Computed values

orthorhombic CuN2Ti4 [Cmcm]
functional: r2SCAN
density: 5.60 g/cm³
energy above competing phases: 0 meV/atom
cohesive energy: 5.85 eV/atom
states at Fermi level: 0.49 per eV per atom

monoclinic O6Sr2TeZn [C2/m]
functional: r2SCAN
density: 6.14 g/cm³
energy above competing phases: 6 meV/atom
cohesive energy: 4.66 eV/atom

orthorhombic Al4CuMn3 [Pmmm]
functional: r2SCAN
density: 5.17 g/cm³
energy above competing phases: 17 meV/atom
cohesive energy: 3.78 eV/atom
states at Fermi level: 0.34 per eV per atom

rhombohedral MoO6Y3 [R-3]
functional: r²SCAN+U
density: 5.35 g/cm³
energy above competing phases: -6 meV/atom